Computed values

The initial uptake of tricarbonyl(trimethylenemethane)ruthenium after the inhibitor trimethoxy(propyl)silane (100 Pa; a layer with a one-molecule gap in each cell wherever it stays) on TiN(111) with a monolayer of O occupying the next N sites and an H:O ratio of 1:3 in that layer, versus amorphous SiO2 with 4.1 OH per nm² (precursor at 10 Pa) was studied in transition-state theory on r2SCAN+rVV10 (no better than guessing on published processes) (remark: this method missed its lab check on sticking probabilities; first steps on ideal surfaces, not a film's selectivity; one patch of a glass that a learned potential made; the limits are for a further step that takes 1 s or no time; the reference surface relaxed to a lower form; the slab has a lower form; this approach missed its lab check on selectivity; uptake on oxidised TiN is rough), where its lower limit of log10(uptake rate on oxidized TiN / uptake rate on SiO2) at 150 °C equals -3.0, its lower limit of log10(uptake rate on oxidized TiN / uptake rate on SiO2) at 250 °C equals -4.8, its lower limit of log10(uptake rate on oxidized TiN / uptake rate on SiO2) at 350 °C equals -6.2, its upper end of the estimated range of log10 of the oxidized TiN to SiO2 uptake rate ratio at 150 °C equals 7.1, its upper end of the estimated range of log10 of the oxidized TiN to SiO2 uptake rate ratio at 250 °C equals 7.5 and its upper end of the estimated range of log10 of the oxidized TiN to SiO2 uptake rate ratio at 350 °C equals -1.4.